Computed values

Co solute at the Σ5(210)[001] STGB in fcc Rh (one solute atom per 0.81 nm²) was studied in r2SCAN (remark: this method missed its lab check), where its E_seg at the most favorable segregation site, relative to a substitutional site in bulk Rh (negative if bound) equals -0.26 eV.